Simulation summary

At the DFT-r2SCAN level, an antimony atom occupying an arsenic lattice site (SbAs) in AsGa4N3 (Pm, #6) (sublattice concentration 1/4) shows a lattice constant a of 5.579 Å, a b-axis lattice constant of 3.372 Å, a unit cell dimension c of 5.982 Å, a mean dopant–neighbour distance over the 4 closest atoms of 2.459 Å and a relative change in volume per atom of 2.072 %. At the DFT-r2SCAN level, a phosphorus atom occupying a tellurium lattice site (PTe) (site 1 of 5) in CdHg7S3Te5 (P1, #1) (sublattice concentration 1/10) shows a lattice constant a of 4.418 Å, a b-axis lattice constant of 7.707 Å, a unit cell dimension c of 15.37 Å, a mean dopant–neighbour distance over the 4 closest atoms of 2.462 Å and a relative change in volume per atom of -2.438 %. At the DFT-r2SCAN level, a cobalt atom occupying a platinum lattice site (CoPt) in alpha-Pt2Si (sublattice concentration 1/16) (remark: doubtful: the cell's symmetry or starting geometry may have kept it from a lower structure) shows a lattice constant a of 4.024 Å and a unit cell dimension c of 5.625 Å. At the DFT-HSE06 level, a carbon atom occupying an oxygen lattice site (CO) (next to 1 Ge) in Bi2Ge3O9 (P63/m, #176) (sublattice concentration 1/18) shows a lattice constant a of 7.118 Å, a unit cell dimension c of 10.14 Å, an average distance from the dopant site to its nearest neighbor of 1.900 Å and a relative change in volume per atom of 2.247 %. According to DFT-r2SCAN, MgPd14In (P4/mmm) has a lattice constant a of 5.546 Å and a unit cell dimension c of 7.928 Å. At the DFT-r2SCAN level, AlCo3Sc2 (R-3m, #166) shows a lattice constant a of 5.042 Å and a unit cell dimension c of 11.41 Å. At the DFT-HSE06 level, Na2TiF6 (P-31m) shows a lattice constant a of 5.404 Å and a unit cell dimension c of 4.655 Å. According to DFT-r2SCAN, a cadmium atom occupying a gallium lattice site (CdGa) (site 4 of 4) in Ga7N2P5 (I-4m2, #119) (2.86% Cd-doped) has a lattice constant a of 3.678 Å, a unit cell dimension c of 36.18 Å, a mean dopant–neighbour distance over the 4 closest atoms of 2.458 Å and a relative change in volume per atom of 0.607 %.